First-principles data

## BN in F-43m, interstitial P, charge +1, no free-carrier scattering, 1e20 defects/cm³
HSE06 (partly with r²SCAN force constants) + T-matrix and Boltzmann transport results
remark: the same calculation in r2SCAN missed its lab check on dopants that give free carriers; the defect's scattering is probably a little low
κph at 300 K for a 20 nm phonon-boundary scattering length: 50.1 W m-1 K-1
κph at 300 K for a 100 nm phonon-boundary scattering length: 104 W m-1 K-1
κph at 300 K for a 1000 nm phonon-boundary scattering length: 157 W m-1 K-1

## 4H-carborundum in P63mc, no. 186, P interstitial (P(i)), 4H polytype, charge +1, no free-carrier scattering, averaged over directions
PBEsol (partly with r²SCAN force constants) + T-matrix and Boltzmann transport results
remark: the same calculation in r2SCAN missed its lab check on dopants that give free carriers; the defect's scattering is probably a little low; rough, as it's largely extrapolated to long waves; from a small supercell, whose images affect the defect strongly
κL at 300 K with 1 × 10²¹ defects/cm³: 56.1 W m-1 K-1

## beta-Ga2O3 in C2/m, Pt on Ga's site, octahedral Ga site, charge +1, no free-carrier scattering, averaged over directions
HSE06 (partly with r²SCAN force constants) + T-matrix and Boltzmann transport results
remark: the same calculation in r2SCAN missed its lab check on dopants that give free carriers; the defect's scattering is probably a little low
lattice thermal conductivity at 300 K for a defect concentration of 1 × 10¹⁷ cm⁻³: 16.2 W m-1 K-1
phonon thermal conductivity at 300 K and a defect density of 1 × 10¹⁸ cm⁻³: 16.2 W m-1 K-1
lattice thermal conductivity at 300 K for a defect concentration of 1 × 10¹⁹ cm⁻³: 16.1 W m-1 K-1
κ_latt(300 K) at a defect concentration of 1×10²⁰ cm⁻³: 14.7 W m-1 K-1
κL at 300 K with 1 × 10²¹ defects/cm³: 9.41 W m-1 K-1

## cubic diamond (carbon), substitutional Te (Te(C)), charge +2, no free-carrier scattering
r²SCAN + T-matrix and Boltzmann transport results
remark: this method missed its lab check on dopants that give free carriers; rough, as it's largely extrapolated to long waves
κL at 300 K with 1 × 10²¹ defects/cm³: 109 W m-1 K-1

## zinc-blende Ge0.5Si0.5, Ru at the Ge position (Ru(Ge)), ordered model, neutral
PBEsol (partly with r²SCAN force constants) + T-matrix and Boltzmann transport results
remark: the same calculation in r2SCAN missed its lab check; from a small supercell, whose images affect the defect strongly; the real, disordered material conducts heat much less well
lattice thermal conductivity at 300 K for a defect concentration of 1 × 10¹⁷ cm⁻³: 109 W m-1 K-1
phonon thermal conductivity at 300 K and a defect density of 1 × 10¹⁸ cm⁻³: 108 W m-1 K-1
lattice thermal conductivity at 300 K for a defect concentration of 1 × 10¹⁹ cm⁻³: 100 W m-1 K-1
κ_latt(300 K) at a defect concentration of 1×10²⁰ cm⁻³: 68.3 W m-1 K-1
κL at 300 K with 1 × 10²¹ defects/cm³: 30.1 W m-1 K-1

## zinc-blende aluminum monophosphide, Be at the Al position (Be(Al)), charge -1, no free-carrier scattering, 1e20 defects/cm³
PBEsol (partly with r²SCAN force constants) + T-matrix and Boltzmann transport results
remark: the same calculation in r2SCAN missed its lab check on dopants that give free carriers; the defect's scattering is probably a little low
κph at 300 K for a 20 nm phonon-boundary scattering length: 10.6 W m-1 K-1
κph at 300 K for a 100 nm phonon-boundary scattering length: 23.4 W m-1 K-1
κph at 300 K for a 1000 nm phonon-boundary scattering length: 45.7 W m-1 K-1

## zinc-blende InP in F-43m, Ge on P's site, charge -1, no free-carrier scattering, 1e20 defects/cm³
HSE06 (partly with r²SCAN force constants) + T-matrix and Boltzmann transport results
remark: the same calculation in r2SCAN missed its lab check on dopants that give free carriers; the defect's scattering is probably a little low
κph at 300 K for a 20 nm phonon-boundary scattering length: 4.38 W m-1 K-1
κph at 300 K for a 100 nm phonon-boundary scattering length: 10.9 W m-1 K-1
κph at 300 K for a 1000 nm phonon-boundary scattering length: 24.9 W m-1 K-1

## bixbyite diindium trioxide, Al at the In position (Al(In)), S6-symmetric In site, charge +2, no free-carrier scattering, 1e20 defects/cm³
r²SCAN + T-matrix and Boltzmann transport results
remark: this method missed its lab check on dopants that give free carriers; the defect's scattering is probably a little low
κph at 300 K for a 20 nm phonon-boundary scattering length: 3.13 W m-1 K-1
κph at 300 K for a 100 nm phonon-boundary scattering length: 4.72 W m-1 K-1
κph at 300 K for a 1000 nm phonon-boundary scattering length: 7.57 W m-1 K-1

## wurtzite gallium mononitride, O at the N position (O(N)), charge +1, no free-carrier scattering, averaged over directions
PBEsol (partly with r²SCAN force constants) + T-matrix and Boltzmann transport results
remark: the same calculation in r2SCAN missed its lab check on dopants that give free carriers; the defect's scattering is probably a little low
lattice thermal conductivity at 300 K for a defect concentration of 1 × 10¹⁷ cm⁻³: 224 W m-1 K-1
phonon thermal conductivity at 300 K and a defect density of 1 × 10¹⁸ cm⁻³: 224 W m-1 K-1
lattice thermal conductivity at 300 K for a defect concentration of 1 × 10¹⁹ cm⁻³: 219 W m-1 K-1
κ_latt(300 K) at a defect concentration of 1×10²⁰ cm⁻³: 184 W m-1 K-1
κL at 300 K with 1 × 10²¹ defects/cm³: 110 W m-1 K-1

## α-germanium, P interstitial (P(i)), charge +1, no free-carrier scattering, 1e20 defects/cm³
r²SCAN + T-matrix and Boltzmann transport results
remark: this method missed its lab check on dopants that give free carriers
κph at 300 K for a 20 nm phonon-boundary scattering length: 6.24 W m-1 K-1
κph at 300 K for a 100 nm phonon-boundary scattering length: 10.6 W m-1 K-1
κph at 300 K for a 1000 nm phonon-boundary scattering length: 13.9 W m-1 K-1

## alpha-aluminum(III) oxide, Ce at the Al position (Ce(Al)), charge +1, no free-carrier scattering, 1e20 defects/cm³, averaged over directions
r²SCAN + T-matrix and Boltzmann transport results
remark: this method missed its lab check on dopants that give free carriers; the defect's scattering is probably a little low; may not be converged in the phonon mesh
lattice thermal conductivity at 300 K with defect scattering from force-constant changes only: 30.5 W m-1 K-1

## c-elemental silicon, substitutional Co (Co(Si)), charge +1, no free-carrier scattering
HSE06 (partly with r²SCAN force constants) + T-matrix and Boltzmann transport results
remark: the same calculation in r2SCAN missed its lab check on dopants that give free carriers; from a small supercell, whose images affect the defect strongly
lattice thermal conductivity at 300 K for a defect concentration of 1 × 10¹⁷ cm⁻³: 173 W m-1 K-1
phonon thermal conductivity at 300 K and a defect density of 1 × 10¹⁸ cm⁻³: 170 W m-1 K-1
lattice thermal conductivity at 300 K for a defect concentration of 1 × 10¹⁹ cm⁻³: 150 W m-1 K-1
κ_latt(300 K) at a defect concentration of 1×10²⁰ cm⁻³: 94.7 W m-1 K-1
κL at 300 K with 1 × 10²¹ defects/cm³: 39.5 W m-1 K-1

## cubic boron monoarsenide in F-43m, no. 216, O interstitial (O(i)), neutral
r²SCAN + T-matrix and Boltzmann transport results
remark: this method missed its lab check; rough, as an atom is too loosely held to be harmonic
lattice thermal conductivity at 300 K for a defect concentration of 1 × 10¹⁷ cm⁻³: 1440 W m-1 K-1
phonon thermal conductivity at 300 K and a defect density of 1 × 10¹⁸ cm⁻³: 1300 W m-1 K-1
lattice thermal conductivity at 300 K for a defect concentration of 1 × 10¹⁹ cm⁻³: 719 W m-1 K-1
κ_latt(300 K) at a defect concentration of 1×10²⁰ cm⁻³: 213 W m-1 K-1
κL at 300 K with 1 × 10²¹ defects/cm³: 76.8 W m-1 K-1

## zinc-blende gallium monoarsenide in F-43m, no. 216, K at the Ga position (K(Ga)), charge -2, K relaxed off the site, no free-carrier scattering, 1e20 defects/cm³
r²SCAN + T-matrix and Boltzmann transport results
remark: this method missed its lab check on dopants that give free carriers; rough, as an atom is too loosely held to be harmonic
κL (300 K, defect mass perturbation only): 39.3 W m-1 K-1

## MgO in Fm-3m, P on Mg's site, charge +1, no free-carrier scattering, 1e20 defects/cm³
PBEsol (partly with r²SCAN force constants) + T-matrix and Boltzmann transport results
remark: the same calculation in r2SCAN missed its lab check on dopants that give free carriers; the defect's scattering is probably a little low
κph at 300 K for a 20 nm phonon-boundary scattering length: 16.1 W m-1 K-1
κph at 300 K for a 100 nm phonon-boundary scattering length: 24.7 W m-1 K-1
κph at 300 K for a 1000 nm phonon-boundary scattering length: 33.0 W m-1 K-1

## wurtzite aluminium nitride, Cr at the Al position (Cr(Al)), charge +1, 2 unpaired electrons, no free-carrier scattering, 1e20 defects/cm³, averaged over directions
PBEsol (partly with r²SCAN force constants) + T-matrix and Boltzmann transport results
remark: the same calculation in r2SCAN missed its lab check on dopants that give free carriers; the defect's scattering is probably a little low; leaves out scattering by the defect's spin or reorientation
lattice thermal conductivity at 300 K with defect scattering from force-constant changes only: 257 W m-1 K-1